First-principles data

DFT (LDA) predicts that Si3Ge5 in No. 38 has a cell volume per atom of 23 Å³/atom.